Compound & System & Method & Remark & Screening component of the substrate-referenced aluminum 2p3/2 binding-energy shift [eV] \\
\hline
AlN(0001) slab with three F adatoms per four first-layer Al atoms & surface Al atom (bonded to F and 3 N; 1.8 Å below the adsorbate-free surface's top heavy atom) beside reacted ZnEt2 (split into C2H5Zn (on F) and C2H5 (on Al)), adsorption density 1.00 nm⁻² & r²SCAN ΔSCF on r²SCAN+rVV10 geometries & its lab check passed, but had no case like this; the slab has an unscreened polarization field; other products may be lower & 0.31 \\